Calculated properties

LiVSe2 [R3m, #160]
functional: DFT (PBEsol)
C13: 33.32 GPa
C33: 110.0 GPa
C44: 41.05 GPa
polycrystalline Poisson's ratio ν (Hill average): 0.217
polycrystalline P-wave velocity: 4.957 km s⁻¹
v_t (polycrystal): 2.978 km s⁻¹

MnFeCo2 [I-4m2, #119]
functional: DFT (PBEsol)
remark: doubtful
C13: 134.8 GPa
C33: 282.6 GPa
C44: 188.8 GPa
highest spin magnetic moment among all atomic sites: 2.253 μ_B
polycrystalline Poisson's ratio ν (Hill average): 0.215

TiCoAl [I4mm, #107]
functional: DFT (PBEsol)
C13: 127.1 GPa
C33: 196.1 GPa
C44: 99.00 GPa
polycrystalline Poisson's ratio ν (Hill average): 0.291
polycrystalline P-wave velocity: 6.768 km s⁻¹
v_t (polycrystal): 3.677 km s⁻¹

Ni2AuZn [P4/mmm, #123]
functional: r2SCAN meta-GGA
C13: 155.2 GPa
C33: 226.0 GPa
C44: 105.0 GPa
highest spin magnetic moment among all atomic sites: 0.396 μ_B
polycrystalline Poisson's ratio ν (Hill average): 0.331
polycrystalline P-wave velocity: 4.673 km s⁻¹

YZrCo2 [P4/mmm, #123]
functional: DFT (PBEsol)
C13: 82.94 GPa
C33: 202.0 GPa
C44: 35.73 GPa
highest spin magnetic moment among all atomic sites: 0.624 μ_B
polycrystalline Poisson's ratio ν (Hill average): 0.328
polycrystalline P-wave velocity: 4.825 km s⁻¹

Ga6P5As [P31m, #157]
functional: DFT (PBEsol)
C13: 34.90 GPa
C33: 182.9 GPa
C44: 41.16 GPa
polycrystalline Poisson's ratio ν (Hill average): 0.244
empirical-model Hv: 7.652 GPa
polycrystalline P-wave velocity: 5.848 km s⁻¹

Ga7AlP4As4 [R3m, #160]
functional: DFT (PBEsol)
C13: 36.83 GPa
C33: 157.8 GPa
C44: 41.57 GPa
polycrystalline Poisson's ratio ν (Hill average): 0.246
empirical-model Hv: 7.111 GPa

Sc3Ir2Co [P-3m1]
functional: DFT (PBEsol)
C13: 110.3 GPa
C33: 268.3 GPa
C44: 63.31 GPa
highest spin magnetic moment among all atomic sites: 0.465 μ_B
polycrystalline Poisson's ratio ν (Hill average): 0.316
polycrystalline P-wave velocity: 5.005 km s⁻¹

HfZr2Cu [P4/mmm, #123]
functional: DFT (PBEsol)
C13: 96.81 GPa
C33: 154.2 GPa
C44: 66.14 GPa
polycrystalline Poisson's ratio ν (Hill average): 0.315
polycrystalline P-wave velocity: 4.457 km s⁻¹
v_t (polycrystal): 2.318 km s⁻¹

Sc2SbS [R3m, #160]
functional: DFT (PBEsol)
C13: 80.02 GPa
C33: 156.3 GPa
C44: 70.55 GPa
polycrystalline Poisson's ratio ν (Hill average): 0.318
polycrystalline P-wave velocity: 5.138 km s⁻¹
v_t (polycrystal): 2.656 km s⁻¹

MnCo3Al2 [P4/mmm]
functional: DFT (PBEsol)
C13: 155.8 GPa
C33: 294.7 GPa
C44: 151.2 GPa
highest spin magnetic moment among all atomic sites: 2.570 μ_B
polycrystalline Poisson's ratio ν (Hill average): 0.261
polycrystalline P-wave velocity: 7.119 km s⁻¹

Fe4Rh5Zn [P4/mmm, #123]
functional: DFT (PBEsol)
C13: 181.6 GPa
C33: 300.1 GPa
C44: 126.4 GPa
highest spin magnetic moment among all atomic sites: 3.209 μ_B
polycrystalline Poisson's ratio ν (Hill average): 0.316
polycrystalline P-wave velocity: 5.816 km s⁻¹

NaAg2InCl6 [R3, #146]
functional: DFT (PBEsol)
C13: 26.57 GPa
C33: 39.74 GPa
C44: 7.69 GPa
polycrystalline Poisson's ratio ν (Hill average): 0.394

La2ScAg [P4mm, #99]
functional: DFT (PBEsol)
C13: 28.15 GPa
C33: 45.02 GPa
C44: 31.03 GPa
polycrystalline Poisson's ratio ν (Hill average): 0.246
polycrystalline P-wave velocity: 3.157 km s⁻¹
v_t (polycrystal): 1.832 km s⁻¹

FePd8 [I4/mmm, #139]
functional: DFT (PBEsol)
C13: 175.5 GPa
C33: 254.6 GPa
C44: 105.8 GPa
highest spin magnetic moment among all atomic sites: 3.359 μ_B
polycrystalline Poisson's ratio ν (Hill average): 0.343
polycrystalline P-wave velocity: 5.041 km s⁻¹

Ca8AuBi5 [I-4, #82]
functional: DFT (PBEsol)
C13: 18.91 GPa
C33: 72.70 GPa
C44: 12.50 GPa
polycrystalline Poisson's ratio ν (Hill average): 0.287